Simulation summary

Within r2SCAN, the Ti-Ta-Re-Ag compound TiTaReAg [P4/nmm] is found to have a bulk modulus of 192 GPa.